Simulation summary

| Compound | Symmetry | System | Method | Remark | Result |
|---|---|---|---|---|---|
| ordered In0.5GaAl0.5O3 | Cm | +1.5% isotropic strain within the (100) plane | PBE | - | length of lattice vector a 12.55 Å; unit-cell parameter b 3.186 Å; c 6.051 Å; density 5.326 g cm⁻³; average nearest-neighbor distance ⟨dNN⟩ 1.882 Å; d_min(In–first shell) 2.129 Å |
| scandium gallium aluminum nitride Sc2GaAl3N6 | Cm | uniaxial strain ε = +0.5% along [100] | PBEsol | - | length of lattice vector a 13.27 Å; unit-cell parameter b 2.992 Å; c 5.940 Å; density 4.700 g cm⁻³; average nearest-neighbor distance ⟨dNN⟩ 2.065 Å; d_min(Sc–first shell) 2.133 Å |
| manganese zinc oxide MnZnO2 | P3m1 | uniaxial strain ε = +1.6% along [1-100] | PBEsol | not the ground state | length of lattice vector a 3.334 Å; c 10.56 Å; density 5.034 g cm⁻³; average nearest-neighbor distance ⟨dNN⟩ 2.007 Å; d_min(O–first shell) 1.987 Å; d_max from O to its first coordination shell 2.049 Å |
| Au4InBi intermetallic | R3 | uniaxial strain ε = +1.5% along [0001] | PBEsol | - | length of lattice vector a 5.523 Å; c 13.77 Å; density 15.23 g cm⁻³; average nearest-neighbor distance ⟨dNN⟩ 2.871 Å; d_min(In–first shell) 2.990 Å; d_max from In to its first coordination shell 3.512 Å |